Computed values

According to SevenNet-l3i5 (machine-learned potential), Zr3Se5Te (R3, no. 146) (remark: doubtful: it includes the strain energy of another functional's geometry) has an E_f of -1.25 eV/atom.